Computed values

ZnGaInO4 [P2/m], point defect V_In, Ga and Zn ordered in rows, charge -1, spin 1, on the In site with 6 O at a mean 2.19 Å, about C2h symmetry, nucleus: Ga with 5 O at 1.87 to 2.17 Å, 4.8 Å from the atom with the most spin, mean of 4 alike / HSE06 (remark: this charge is never the stable one; the isotropic part lacks core polarization) / isotropic ⁶⁹Ga hyperfine coupling a -1.50 MHz / axial ⁶⁹Ga hyperfine coupling b (A∥ = a + 2b) 0.11 MHz